Task: estimate the a mean-field microkinetic model on RPBE//rev-vdW-DF2 (worse than guessing on published processes) result for thermal ALD of Ru on Ru(0001) from Ru(EtCp)(dmpd), then NH3, then H2 (doses: 10 Pa for 2 s then 100 Pa for 10 s then 100 Pa for 10 s, with 5 s purges, dmpd: 2,4-dimethylpentadienyl) (remark: this model missed its lab check; the model has no sink for the precursor's carbon, so any that stays limits growth; no growth of Ru; that may be false, as this functional puts deposition too far uphill).
Answer: net areal density of Ru atoms added per cycle at 100 °C 0.00 atoms/nm², net areal density of Ru atoms added per cycle at 200 °C 0.00 atoms/nm², net areal density of Ru atoms added per cycle at 300 °C 0.00 atoms/nm² and net areal density of Ru atoms added per cycle at 400 °C 0.00 atoms/nm²